First-principles data

r2SCAN+U run on low-temperature 4H-MnO₃Sr, (010) face, terminated by a half layer of Sr₂O₂ over 2 O, from the bulk band edges finished: electron affinity = 2.53 eV
r2SCAN+rVV10 run on BaP₂ (space group P2₁/c), (10-1) face, terminated by Ba over P, from the bulk band edges finished: electron affinity = 3.17 eV
r2SCAN+rVV10 run on alpha-HgI₂ (space group P4₂/nmc), (114) face, terminated by I over Hg, from the bulk band edges finished: electron affinity = 5.04 eV
DFT (r2SCAN) run on CaCu2O3 (space group Pmmn), (100) surface, ending in CaCu2O3 over CaCu2O3, from the bulk band edges finished: electron affinity = 3.45 eV
r2SCAN+rVV10 run on C8H4ClN2OTl (space group P21/c), (001) surface, ending in half a plane of H over Cl, from the bulk band edges finished: electron affinity = 3.25 eV
hybrid DFT (HSE06) run on Mg3Ta6O11 (space group P-3m1), (0001) surface, ending in Mg over Mg and 3 O, from the bulk band edges finished: electron affinity = 2.64 eV
DFT (r2SCAN) run on B₂BaMg₂O₆ (space group P-1), (001) face, terminated by a half layer of Ba over O, from the bulk band edges finished: electron affinity = -0.20 eV
r2SCAN+U run on TaMoO4 (space group Cmmm), (010) surface, ending in O over TaMoO2, from the bulk band edges finished: electron affinity = 4.23 eV